Sc₃GeS₂ (#164) / HSE06 / calculated energy band gap 0.00 eV
Ag10AlCd (C2/m) / r2SCAN / E_form -0.03 eV per atom
(100) NiYP₂ surface (#119), 5.7 Å thick / r2SCAN / WF 3.87 eV
RhTeBr (#156), Mn incorporated on the Rh sublattice (Mn_Rh), 1/9 substitution / r2SCAN+rVV10 / calculated max. energy gap near EF 0.391 eV / calculated E_LUMO − E_HOMO 0.000 eV
GaAlN2 (Cm), neutral Ga-on-Al antisite (site 2 of 3), 36-atom cell / r2SCAN / calculated max. energy gap near EF 3.398 eV / calculated E_LUMO − E_HOMO 3.398 eV
NaC4N3 (P-1), O substituting for N (site 1 of 3), 1 in 18 / AM05 / calculated max. energy gap near EF 1.330 eV / calculated E_LUMO − E_HOMO 1.330 eV
CsInBr2 (C2/c), neutral Br vacancy, 32-atom cell / HSE06 / calculated max. energy gap near EF 1.694 eV / calculated E_LUMO − E_HOMO 1.111 eV / total spin moment per cell 1 μ_B / max. atomic spin moment ms 0.130 μ_B
(100) ordered Cd₀.₄Zn₀.₆S₀.₂Se₀.₈ surface (#5), 4.6 Å thick / HISS / electron affinity (EA) 4.22 eV
Sn₆Nb₆Ca (#191) / SCAN+rVV10 / N(E) within ~0.4 eV of EF 0.476 states/eV per atom
ordered In₀.₅Al₀.₅As₀.₆₂₅Sb₀.₃₇₅ (#8), P incorporated on the As sublattice (P_As) (site 3 of 5), 1/10 substitution / MACE-MPA-0 (machine-learned potential) / substitutional energy -0.07 eV
Pt2Al3 (P-3m1), Ta substituting for Pt, 1 in 18 / PBEsol / N(E) within ~0.4 eV of EF 0.289 states/eV per atom
(112̄0) TiCdInCl₆ surface (#149), 13.2 Å thick / HSE06 / IP 6.67 eV
PtPdCaGe₂ (#119) / PBEsol / N(E) within ~0.2 eV of EF 0.516 states/eV per atom / modulus of rigidity (Hill average) 23.03 GPa / polycrystalline Young's modulus (Hill) 64.26 GPa / C11 153.2 GPa / C12 52.85 GPa / C13 89.80 GPa
CaAlAsO (P63mc), (11-20) surface, 3.9 Å film / sX-LDA / calculated energy band gap 2.54 eV
MnRbKF₅ (#47) / LDA+U (remark: doubtful) / effective mass of electrons 3.35 m_e
Pt₂VSSe₅ (#8), two-dimensional crystal, 2L / r2SCAN+D3(BJ) / max. atomic spin moment ms 1.259 μ_B
(100) AlZn₂Mg₂ surface (#127), 16.5 Å thick / r2SCAN / mean NN distance 2.608 Å / geometric slab thickness excluding atomic radii 14.98 Å / shortest interatomic distance 2.472 Å
(110) WCaRa₂O₆ surface (#225), 12.0 Å thick / HSE06 / IP 5.94 eV
SnSrGeO₅ (#15), neutral missing Sn atom (V_Sn), supercell of 32 atoms / DD-r2SCANH / calculated E_LUMO − E_HOMO 2.816 eV / total spin moment per cell 4 μ_B / max. atomic spin moment ms 1.114 μ_B
(100) FeLiCl₄ surface (#82), 5.6 Å thick / r2SCAN / magnetic moment 0.83 μB per atom
AlInBSb₃ (#44) / HISS (remark: doubtful) / calculated energy band gap 0.44 eV
(001) strontium nitride fluoride surface (#227), 5.3 Å thick / r2SCAN+D4 / calculated smallest valence-to-conduction band gap at the same k-point 0.844 eV
InGa3N2As2 (R3m), (11-20) surface, 7.2 Å film / r2SCAN (remark: doubtful: the cell isn't fully relaxed) / calculated smallest valence-to-conduction band gap at the same k-point 0.753 eV
CdZn4Te5 (Cm) / r2SCAN+D4 / calculated energy band gap 1.65 eV